First-principles data

* bare InP(110), C atom (bonded to O and 2 C; one of 2 alike) of intact adsorbed acetylacetone (enol), coverage 0.68 per nm²: PBEsol ΔSCF on r2SCAN+rVV10 geometries (remark: its lab check passed, but had no case like this; less sure, as electrons probably drifted into a level that the hole pulls down) core-level C 1s binding energy (from the vacuum level of the adsorbate-free surface, calibrated to one measured line) 291.72 eV
* Na + V system (two neutral atoms in free space), lowest electronic state found, relative to the separated-atom limit: scalar-relativistic CCSD(T) (remark: not checked against measurements) interaction energy (0.45 Å apart) 764.7 eV, interaction energy (0.5 Å apart) 552.7 eV, interaction energy (0.6 Å apart) 309.8 eV, interaction energy (0.7 Å apart) 190.4 eV, interaction energy (0.8 Å apart) 126.1 eV, interaction energy (0.9 Å apart) 86.32 eV
* fcc Cu(111) with one substitutional Al atom per cell in its top layer, lateral cell area of 89 Å²: r2SCAN (remark: not checked against measurements) fraction of reflected electrons that keep their in-plane wavevector 0.77, fraction of electrons reflected into another band 0.00
* bare Mo(110), bis(ethylbenzene)molybdenum adsorbed on a full inhibitor layer of (dimethylamino)trimethylsilane (bound by SiMe3(NMe2) → SiC5H14N* + ½ H2; 2.0 per nm²), less one molecule per cell,, 1.54 nm² cell, gas at 10 Pa: transition-state theory on r2SCAN+rVV10 (remark: not checked against measurements; a structure isn't fully relaxed; with estimated vibrations) log10 of the equilibrium fractional coverage by the intact molecule, ignoring reactions (250 °C) 0.0
* orthorhombic TiNiGe in Pnma, crystal structure from r2SCAN, cell edges b, a, c in order of increasing length: r2SCAN ballistic conductance per area (across the (111) plane) 0.0706 ×10¹⁵ S/m²
* regular Si-O bonding site near the all-amorphous interface of SiO2 on InGaZnO4, 0.4 Å into the amorphous InGaZnO4 from interface 1, total charge 0, reaction: Si-O + H2 → Si-H + H-O: r2SCAN (remark: one path at one site in one model; not checked against measurements) energy of the initial state relative to the neutral site alone and H2 in the gas 1.00 eV, energy of the transition state relative to the neutral site alone and H2 in the gas 2.74 eV, energy of the final state relative to the neutral site alone and H2 in the gas 0.93 eV
* amorphous indium gallium zinc oxide with an atomic ratio of In:Ga:Zn = 2:2:1, O atom (bonded to 2 In and 1 Ga at 1.89 to 2.09 Å), quenched sample no. 6, free of defects: LAK on r2SCAN geometries (remark: such values missed their lab check; a learned potential made the glass) quadrupole coupling C_Q of ¹⁷O 4.41 MHz
* clean Al(110) surface after uptake of 4.4 Cl atoms/nm², surface unit cell of 0.90 nm²: r2SCAN+rVV10 mean Bader charge (added Cl bonded to 2 Al) -0.88 e, mean Cl-Al bond length (added Cl bonded to 2 Al) 2.359 Å
* the Σ5 (430)/(100)[001] asymmetric tilt grain boundary in bcc Ta: RPBE (remark: not checked against measurements) work of separation 3.31 J/m²
* orthorhombic MgAlSi in Pnma: r2SCAN (remark: not checked against measurements) share of the Fermi surface area (open sheets) 92 %, share of the Fermi surface area (closed hole pockets) 4 %, share of the Fermi surface area (closed electron pockets) 4 %
* InGaZnO4 (amorphous, low density, 5.24 g/cm³), O atom (bonded to 1 In and 2 Ga; 3.58 Å from the defect) at an O vacancy (charge 0; the missing O was bonded to 2 Ga and 1 Zn; nearest metals Ga at 1.7 Å, Ga at 1.8 Å, Zn at 1.9 Å, Zn at 2.9 Å and Zn at 3.6 Å): LAK on r2SCAN geometries (remark: such values missed their lab check; a learned potential made the glass) quadrupole coupling C_Q of ¹⁷O 5.83 MHz
* pristine m-HfO2(001), ordered monolayer of the alcohol C8H18O (R-OH → RO* + H*, R = octyl, H* on a surface anion), surface density 3.79 molecules per nm², 1 in each cell: optB88-vdW on rev-vdW-DF2 geometries (remark: this kind of calculation missed its lab check; such changes were mostly too negative) change in work function on coating (the step in the vacuum level, with no band bending) -1.42 eV
* (Ca, Si) co-doped layered hexagonal AlN with 8.33% Ca and 8.33% Si on the cation sites, layers held flat, ε_xx = ε_yy = +1% referred to the wurtzite phase's (0001) plane, one SQS realization, Al40Ca4Si4N48: r2SCAN+rVV10 (remark: the same calculation in HSE06 missed its lab check) theoretical band gap (counting any defect levels) 3.54 eV
* amorphous In-Ga-Zn oxide (In:Ga:Zn = 1:2:1), O atom (neighbours Ga at 1.87 Å (which has 4 O), Ga at 2.07 Å (5 O), Zn at 2.20 Å (5 O), In at 2.21 Å (5 O); 3.01 Å from the defect) at interstitial H (charge -1; as H on metal; nearest metals Zn at 1.6 Å, In at 2.2 Å, Ga at 2.2 Å, Ga at 3.3 Å and Zn at 3.6 Å): HSE06 ΔSCF on r2SCAN geometries (remark: not checked against measurements; a learned potential made the glass; usually not the lowest form at this charge; includes a lasting rearrangement of the glass; without the cell's charged background, about 0.2 eV higher per unit of positive charge) core-level O 1s binding-energy shift (relative to its element's mean in the defect-free film) 0.05 eV
* m-ZrO2, Ti_Zr, charge +2, spin 1, about C1 symmetry, nucleus: O with 1 Ti at 2.11 Å and 2 Zr at 2.27 to 2.33 Å, with the most spin: HSE06 (remark: a lower, rearranged state exists) isotropic ¹⁷O hyperfine coupling a -23.8 MHz, axial ¹⁷O hyperfine coupling b (A∥ = a + 2b) -62.4 MHz, quadrupole coupling eQVzz/h of ¹⁷O -14.0 MHz, field-gradient asymmetry η 0.27, net spin on the atom (in its Voronoi cell) 0.850 electrons, net s spin on the atom (in its PAW sphere) 0.012 electrons
* amorphous In-Zn oxide (In:Zn = 1:1), O atom (bonded to 1 In and 3 Zn at 1.94 to 2.29 Å), defect-free, quenched sample 1: r2SCAN with semicore states (remark: such values missed their lab check; a learned potential made the glass) quadrupole coupling C_Q of ¹⁷O -2.16 MHz
* the gas-phase reaction Cu(OiPr) → Cu + OiPr: a collision-limit estimate on ωB97M-V//PBE0-D3(BJ) (remark: not checked against measurements) log10 of an upper bound on the high-pressure rate constant in s⁻¹ (200 °C) -12.0, log10 of an upper bound on the high-pressure rate constant in s⁻¹ (300 °C) -7.0, log10 of an upper bound on the high-pressure rate constant in s⁻¹ (400 °C) -3.5
* vacancy-compensated Ga-doped Hf0.5Zr0.5O2 (monoclinic, P21/c) with 6.25% Ga on cation sites and 1.56% vacancies on O sites, in-plane cell vectors of the polar phase's (001) plane scaled by 0% biaxial strain, own orientation of lowest energy, one special quasi-random Hf15Zr15Ga2O63 cell: r2SCAN (remark: not checked against measurements) mean static permittivity (at fixed strain) 18.8, static permittivity normal to the film (at fixed strain, with its long axis along the film's normal and its twofold axis in the film's plane) 16.1, mean optical permittivity 4.67, lowest principal static permittivity (at fixed strain) 15.8, middle principal static permittivity (at fixed strain) 19.9, highest principal static permittivity (at fixed strain) 20.7
* Si, C_i–H_i pair, charge 0, spin 1/2, about C1 symmetry, nucleus: C with 1 H at 1.10 Å and 3 Si at 1.84 to 1.91 Å, part of the defect, 1.84 Å from the atom with the most spin: r2SCAN on HSE06 geometries (remark: rough, as it's sensitive to the k-mesh; in a test radical the isotropic part was over 25% off the all-electron value) isotropic ¹³C hyperfine coupling a 11.3 MHz, axial ¹³C hyperfine coupling b (A∥ = a + 2b) 2.10 MHz
* Si40C44H60 model of a-SiC:H at 42 at% H, one Ne atom, most stable location in one simulation box, center-to-nearest-atom distance in undisturbed glass: 2.33 Å, shortest contact: Ne···H 2.38 Å: PBE0-D3(BJ) on r2SCAN+rVV10 geometries (remark: not checked against measurements; the glass is a bond-switching model) solution energy (from the free gas, negative if bound) -0.01 eV
* Y + Xe system (two neutral atoms in free space), lowest electronic state found, relative to the separated-atom limit: scalar-relativistic PBE0 (remark: not checked against measurements) interaction energy (0.35 Å apart) 8237.4 eV, interaction energy (0.4 Å apart) 5647.8 eV, interaction energy (0.45 Å apart) 4043.4 eV, interaction energy (0.5 Å apart) 3007.3 eV, interaction energy (0.6 Å apart) 1748.5 eV, interaction energy (0.7 Å apart) 1033.2 eV
* gaseous Zr(iBu)4: PBE0-D3(BJ) Zr-C distance (centre to ligand) 2.225 Å, intrinsic atomic orbital charge on the central Zr 1.43 e, Bader charge on the central Zr 2.18 e
* amorphous SiO2 with 4.1×10¹⁴ OH/cm², reaction O-H* + (O)2TaCl3* → (O)3TaCl2* + HCl (later ligand exchange; following O-H* + TaCl5 → O-TaCl4* + HCl and then O-H* + O-TaCl4* → (O)2TaCl3* + HCl; the grafted Ta is bonded to two O of the surface), surface cell area 1.45 nm²: r2SCAN+rVV10 (remark: not checked against measurements; may be largely strain; one patch of a glass that a learned potential made) reaction energy (to the separated products) 0.93 eV, reaction energy (to the adsorbed products, before desorption) 0.65 eV, desorption energy of the gaseous product 0.28 eV
* CH3N(CH3)CHC adsorbed on Al/Ni-terminated NiAl(110): rev-vdW-DF2 net Bader charge on the adsorbate -1.33 e, work function change on adsorption (one adsorbate per 0.94 nm²) -1.06 eV, highest harmonic wavenumber of the adsorbate 3026 cm-1